Calculated properties

Mg2InSbN4 (Pmn2_1, orthorhombic), Sn-on-In substitution (SnIn) by hybrid DFT (HSE06) -> (+/0) charge transition level above the VBM 2.21 eV, donor ionization energy (+/0) 0.03 eV
BaSbO2Cl (Cmcm, orthorhombic), Te-on-Sb substitution (TeSb) by hybrid DFT (HSE06) -> (+/0) charge transition level above the VBM 2.74 eV, donor ionization energy (+/0) 1.24 eV, acceptor ionization energy (0/-) 2.75 eV, (0/-) charge transition level below the CBM 1.23 eV, (-/3-) charge transition level above the VBM 3.28 eV, (-/3-) charge transition level below the CBM 0.71 eV
EuOBr (P4/nmm, tetragonal) by r2SCAN+rVV10 -> ΔEf -2.7 eV/atom
Cd5OS4 (I-4m2, tetragonal), N-on-S substitution (NS), Wyckoff 4f, x = 0, y = 0.5, z = 0.66, most favourable chemical potentials for this defect by r2SCAN with HSE06 band edges -> formation energy (charge +1, Fermi level at VBM) 3.96 eV, formation energy (charge 0, Fermi level at VBM) 3.30 eV, formation energy (charge -1, Fermi level at VBM) 4.11 eV
hexagonal La2O3 (P-3m1), N on O's site next to a vacancy of O by hybrid DFT (HSE06) (remark: the host may rearrange around N_O–v_O(+8); N_O–v_O(+8) may not be converged; N_O(+6) may not be converged; a level of N_O–v_O may be missing) -> complex binding energy for N_O^{••••••} + V_O^{••} -> (N_O-V_O)^{••••••••} (energy released on pairing) -0.64 eV
PrOBr (P4/nmm, tetragonal), Se-on-Br substitution (SeBr) by r2SCAN+rVV10 with HSE06 band edges -> ZPL position for electron capture by a center of charge 0 3.68 eV, E_rel (e⁻ capture at q = 0) 0.74 eV, mean phonon energy of the q → q − 1 electron-capture transition with q = 0 34 meV, lower bound on the Huang–Rhys factor S for electron capture in charge state 0 21.9, classical energy barrier to non-radiative electron capture by the defect in charge state 0 2.89 eV, luminescence band maximum for radiative capture of an electron by the defect with charge 0 2.94 eV
ordered Cd0.6Zn0.4Te0.2Se0.8 (Imm2, orthorhombic), (152) facet, CdZn2TeSe3 termination above Cd2Se, from the bulk band edges by r2SCAN+rVV10 -> valence band maximum below the vacuum level 5.5 eV
Ba2Mn2As2O (C2/m), (20-1) surface, ending in As over Mn, from the bulk band edges by hybrid DFT (HSE06) -> valence band maximum below the vacuum level 4.7 eV